Within DFT (r2SCAN), GdCoSi3 [Fmm2] is found to have an isotropic aggregate V_P of 6.067 km/s, an isotropic aggregate V_S of 3.523 km/s and an elastic Debye temperature θ_D of 465.6 K.